Computed values

formula & case & method & remark & result \\
\hline
aqueous Si–N hydrolysis of the SiF3-NHSiH3 cluster model of SiN_x with water as the attacking species & microsolvated by 2 additional waters, in pure water, associative channel & ωB97M-V/C-PCM//B3LYP-D4 & this method missed its lab check; the change with temperature is unreliable; ωB97M-V's Si-N barriers are far below those from measured etch rates & per-bond log10 TST rate (rate in s⁻¹) in water alone at T = 80 °C 4.4; per-bond log10 TST rate (rate in s⁻¹) in water alone at T = 160 °C 4.5 \\
OH⁻-mediated In–P bond scission in the InP model cluster In(OH)2(H2O)-PH2 in water & extra explicit H2O: 6, etchant: 1 mol/L, reaction type: hydrolysis & LC-ωPBE-D3(BJ)/SMD//B3LYP-D4 & this method missed its lab check; the change with temperature is unreliable; the metal has fewer neighbors than in many solids, so may react far more easily than its film; the metal may hold too few waters; ωB97M-V's barriers on metals are below measured ones & log10(k_Eyring/s⁻¹) per bond at 80 °C with 1 mol/L etchant -1.8 \\
the aqueous oxidation of the Si-As bond of SiH2(OH)-AsH2 (a cluster model of arsenic-doped silicon) by H2SO5 & 3 further explicit waters, etchant at 1 mol/L, its parts already together, multistep oxidation & PBE0-D3(BJ)/SMD//B3LYP-D4 & this method missed its lab check; the change with temperature is unreliable; B3LYP-D4 and ωB97M-V disagree, so the saddle may be misplaced & per-bond log10 TST rate (rate in s⁻¹) for 1 M preassociated etchant at T = 80 °C 2.1; per-bond log10 TST rate (rate in s⁻¹) for 1 M preassociated etchant at T = 130 °C 2.3 \\
oxidation by aqueous peracetic acid plus HF of the Si-Si back bond of SiF2-Si on an edge of an H-capped Si10 cluster ((100) model) & extra explicit H2O: 3, etchant: 1 M and preassociated, oxidation: multistep & ωB97M-V/C-PCM//B3LYP-D4 & this method missed its lab check; the change with temperature is unreliable & per-bond log10 TST rate (rate in s⁻¹) for 1 M preassociated etchant at T = 80 °C 0.7 \\
oxidation of the Ge-Ge bond in the GeH(GeH3)(OH)-GeH3 cluster (a model for germanium) by CH3C(O)OOH in the presence of HF in aqueous medium & extra explicit H2O: 3, etchant: 1 M and preassociated, oxidation: multistep & ωB97M-V/C-PCM//B3LYP-D4 & this method missed its lab check; the change with temperature is unreliable; B3LYP-D4 and ωB97M-V disagree, so the saddle may be misplaced; probably too high, as this functional overestimates saddles with a long O-O bond; ωB97M-V's barriers for Ge and SiGe are far above those from measured etch rates & per-bond log10 TST rate (rate in s⁻¹) for 1 M preassociated etchant at T = 80 °C -6.3 \\